Calculations on Be2Br3F (P-31m) with DFT (r2SCAN) yield a frequency of the highest optical mode at q = 0 neglecting LO–TO splitting of 865 cm^-1, a phonon frequency ω of the strongest Raman-active mode with 120 < ω < 400 cm⁻¹ of 137 cm^-1, a differential Raman cross-section per unit volume of the most intense peak between 120 and 400 cm⁻¹ of 72.9 10⁻⁹ per cm and steradian, a total Raman efficiency S_tot in the 120–400 cm⁻¹ window without LO lines of 98.1 10⁻⁹ per cm and steradian and an integrated intensity of the strongest Raman peak between 120 and 400 cm⁻¹ relative to the whole spectrum of 51 %.